We ran MACE-MPA-0 (machine-learned potential) on Ti3N in No. 182 (remark: without LO-TO splitting) and found that its ω_max(Γ) is 517 1/cm. We ran GGA-PBEsol on La2Ni2GeSi in No. 187 (remark: without LO-TO splitting) and found that its ω_max(Γ) is 315 1/cm.